## baddeleyite-type hafnia, Ti_Hf-Nᵢ associate, charge +1, C1 symmetry, atom: the defect's N, with 2 O, 1 Ti and 2 Hf as neighbours
DFT (r2SCAN) results
Einstein frequency along the stiffest axis (all other atoms fixed): 725 1/cm
Einstein wavenumber along the intermediate principal axis (all other atoms fixed): 589 1/cm
lowest principal Einstein frequency of the atom with the rest of the lattice held fixed: 513 1/cm

## silicon (Si), Zn_Si-Fᵢ associate, charge 0, Cs symmetry, atom: the defect's F, with 1 Si and 1 Zn as neighbours
DFT (r2SCAN) results
Einstein frequency along the stiffest axis (all other atoms fixed): 633 1/cm
Einstein wavenumber along the intermediate principal axis (all other atoms fixed): 162 1/cm
lowest principal Einstein frequency of the atom with the rest of the lattice held fixed: 119 1/cm

## α-quartz SiO2 in P3221, Al on Si's site, charge -1, C2 symmetry, atom: the defect's Al, with 4 O as neighbours
HSE06 at r2SCAN's lattice results
Einstein frequency along the stiffest axis (all other atoms fixed): 581 1/cm

## 4H-silicon carbide, Cᵢ-Nᵢ associate, 4H polytype, charge -1, C1 symmetry, atom: the defect's N, with 1 C and 2 Si as neighbours
DFT (r2SCAN) results
Einstein frequency along the stiffest axis (all other atoms fixed): 1157 1/cm
Einstein wavenumber along the intermediate principal axis (all other atoms fixed): 774 1/cm
lowest principal Einstein frequency of the atom with the rest of the lattice held fixed: 354 1/cm

## β-silicon nitride, Al_Si defect, charge -1, Cs symmetry, atom: the defect's Al, with 4 N as neighbours
RPBE at r2SCAN's lattice results
Einstein frequency along the stiffest axis (all other atoms fixed): 538 1/cm

## IGZO (InGaZnO₄) in P2/m, monoclinic, Si_Ga-Oᵢ associate, Ga and Zn ordered in rows, charge +1, C1 but nearly Cs symmetry, atom: the defect's O, with 1 O, 1 Si and 1 In as neighbours
DFT (r2SCAN) results
Einstein frequency along the stiffest axis (all other atoms fixed): 751 1/cm
Einstein wavenumber along the intermediate principal axis (all other atoms fixed): 613 1/cm
lowest principal Einstein frequency of the atom with the rest of the lattice held fixed: 289 1/cm

## m-zirconium dioxide, Nᵢ defect, charge -1, at a 3-fold site of O, C1 symmetry, atom: the defect's N, with 1 O and 3 Zr as neighbours
DFT (r2SCAN) results
remark: the structure may be metastable in r2SCAN
Einstein frequency along the stiffest axis (all other atoms fixed): 696 1/cm
Einstein wavenumber along the intermediate principal axis (all other atoms fixed): 624 1/cm
lowest principal Einstein frequency of the atom with the rest of the lattice held fixed: 481 1/cm

## cubic yttria, Al_Y-Hᵢ associate, charge +1, C1 symmetry, atom: the defect's H, with 1 O and 2 Y as neighbours
DFT (r2SCAN) results
remark: the structure may be metastable in r2SCAN
Einstein frequency along the stiffest axis (all other atoms fixed): 3186 1/cm
Einstein wavenumber along the intermediate principal axis (all other atoms fixed): 994 1/cm
lowest principal Einstein frequency of the atom with the rest of the lattice held fixed: 788 1/cm

## beta-gallium(III) oxide in C2/m, monoclinic, C_O-C_O associate, charge +2, at a 3-fold site of O, C1 symmetry, atom: one of the defect's two C, with 1 C and 3 Ga as neighbours
DFT (r2SCAN) results
Einstein frequency along the stiffest axis (all other atoms fixed): 1361 1/cm
Einstein wavenumber along the intermediate principal axis (all other atoms fixed): 511 1/cm
lowest principal Einstein frequency of the atom with the rest of the lattice held fixed: 347 1/cm